DFT results

Task: estimate the BLYP result for AgAu8Si2 (space group C2/m, No. 12) (remark: doubtful: it includes the strain energy of another functional's geometry).
Answer: ΔE_f 0.2 eV/atom

Q: What does HSE06 give for CsLi2Cl3 (space group P-4m2)?
A: The ΔE_f is -2.0 eV/atom.

Task: estimate the PBEsol result for CuGeZr (space group P4/nmm, No. 129).
Answer: ΔE_f -0.7 eV/atom

Task: estimate the LAK result for Pd5SnP (space group P4/mmm).
Answer: ΔE_f -0.5 eV/atom

Task: estimate the MACE-MPA-0 (machine-learned potential) result for Ag6Pd (space group R-3, No. 148).
Answer: ΔE_f 0.0 eV/atom

Q: What does r2SCAN give for BaCoFeP2 (space group F222, No. 22)?
A: The ΔE_f is -0.8 eV/atom.

Q: What does MACE-MPA-0+D3(BJ) (machine-learned potential) give for Br4HgIn (space group P-1, No. 2)?
A: The ΔE_f is -0.9 eV/atom.

Q: What does HSE06 give for InMnNi6 (space group P4/mmm, No. 123) (remark: doubtful: it includes the strain energy of another functional's geometry)?
A: The ΔE_f is -0.2 eV/atom.

Task: estimate the PBEsol result for AgIn2NaTe4 (space group I-42m, No. 121).
Answer: ΔE_f -0.3 eV/atom

Task: estimate the MACE-MPA-0 (machine-learned potential) result for INaO6Pt (space group P312, No. 149).
Answer: ΔE_f -0.9 eV/atom

Q: What does SCAN give for Ti3TaCd2C2 (space group P3m1) (remark: doubtful: it includes the strain energy of another functional's geometry)?
A: The ΔE_f is -0.6 eV/atom.

Q: What does r2SCAN give for Ac2KOsSe6 (space group Fm-3m, No. 225)?
A: The ΔE_f is -1.0 eV/atom.

Task: estimate the r2SCAN result for TaW3Pt2 (space group Cmmm).
Answer: ΔE_f -0.2 eV/atom

Task: estimate the PBEsol result for SnTe4Y4 (space group C2/m, No. 12).
Answer: ΔE_f -1.3 eV/atom

Task: estimate the r2SCAN result for NTiZr2 (space group Immm, No. 71).
Answer: ΔE_f -1.1 eV/atom

Q: What does SOGGA give for CuO2Zn (space group P3m1, No. 156)?
A: The ΔE_f is -0.9 eV/atom.